DFT results

(11-20)-oriented WMoC surface [No. 156], d_slab = 6.1 Å by PET-OMAD-S (machine-learned potential) => surface energy 3.35 J m-2
Li3N [P6/mmm], neutral Li vacancy (6-fold site), 32-atom cell by PBEsol (remark: doubtful) => M_tot per cell 0.943 μB